First-principles data

single fluorine adatom on a bare InP(110) surface by r2SCAN+rVV10 => distance to the nearest In atom (at its lowest site) 1.98 Å, height above the clean surface's outermost atom (at its lowest site) 1.18 Å, Bader charge (at its lowest site) -0.75 e, magnitude of its Hirshfeld spin moment (at its lowest site) 0.00 μB